Simulation summary

When Ag interface diffusion at the Cu(111) ∥ TaN(0001) CSL interface (WC-type TaN, N termination) (matched at 4:3 surface cells, rotated by 30°, TaN strained by -0.6% and -0.6%) is calculated with DFT (PBEsol) (remark: the same calculation in r2SCAN missed its lab check; an idealized interface), the energy of the substitutional Ag above the most stable state of Ag there is 0.00 eV and the energy of the pair of substitutional Ag and a vacancy on Cu sites above the most stable state of Ag there is 0.37 eV.

We ran DFT (PBEsol) on silver diffusion along the CSL heterointerface of Cu(111) and Ti(0001) (matched at 4:3 surface cells, rotated by 30°, Ti strained by -0.6% and -0.6%) (remark: the same calculation in r2SCAN missed its lab check; an idealized interface) and found that its energy of the substitutional Ag above the most stable state of Ag there is 0.00 eV and its energy of the pair of substitutional Ag and a vacancy on Cu sites above the most stable state of Ag there is 0.66 eV.